First-principles data

At the r2SCAN level, orthorhombic intermetallic Sr₃IrZn in Pmmn shows a reflectivity at 450 nm of 42 %, a reflectivity at 550 nm of 45 %, a reflectivity at 633 nm of 43 % and a reflectivity at 650 nm of 43 %.

According to r²SCAN+rVV10, Ba2GaBi4 in I4/mmm has an electric field gradient Vzz at Ba of 4.03 ×10²¹ V/m², an asymmetry parameter of the electric field gradient at Ba of 0.51, a Ba NQCC (absolute value) of 23.0 MHz, a frequency of the uppermost Ba NQR line of 12.0 MHz, an electric field gradient Vzz at Ga of 3.65 ×10²¹ V/m² and an asymmetry parameter of the electric field gradient at Ga of 0.00.

At the r²SCAN+U level, Tl2NpO4 in I4/mmm shows a shortest Np–O bond length of 1.88 Å and a shortest Tl–O bond length of 2.98 Å.

At the r2SCAN level, orthorhombic intermetallic CaCu₃In₂ in Cmcm shows a width of the hyperbolic frequency range of 0.00 eV and an average interband ε₂ between 800 and 2500 nm of 46.

According to r²SCAN+rVV10, Cs2Mg3Te4 in Ibam has a mean Cs Bader volume of 40.3 Å3, a mean Mg Bader volume of 7.4 Å3 and a mean Te Bader volume of 58.4 Å3.

At the r2SCAN level, monoclinic La₂MoSiO₈ in P2₁/c shows a VB1–VB2 splitting of 0.00 eV.

At the r2SCAN level, Ir2NiGa in P4/mmm shows a G-modulus of 104 GPa, a Young's modulus of 276 GPa, a lateral contraction ratio ν of 0.32, a mass density of 16.2 g/cm3, a B of 263 GPa and a universal anisotropy index A^U of 1.8.

According to r2SCAN, orthorhombic MgCdPdO₄ (magnesium cadmium palladium oxide) in Imma has a m*_DOS (electrons) of 0.75 m₀, an effective density of states in the conduction band at room temperature of 1.6e+19 cm⁻³, an energy offset of the second conduction band from the first of 0.14 eV, a hole effective mass mp* of 2.2 m₀, a hole density-of-states effective mass of 7.4 m₀ and a hole effective density of states (Nv) at room temperature of 5e+20 cm⁻³.